Computed values

Compound; Symmetry; Case; Theory; Result
rhombohedral LaYGeI2; R3m; -; PBE+D3(BJ); formation energy per atom -1.45 eV per atom
tetragonal scheelite BiVO4; I41/a; neutral O vacancy, 24-atom cell; DFT (PBEsol); total magnetic moment per cell 1.999 Bohr magnetons